First-principles data

formula  space group  functional  remark  result
tetragonal BaEuO$_{6}$V$_{2}$  #123  DFT-PBEsol  doubtful  density of states within about 0.2 eV of the Fermi level 0.798 states/eV per atom; spin polarisation near the Fermi level 55.80 %
W2Zr2Se7Te  P3m1  DFT-PBE  -  calculated band gap 0.00 eV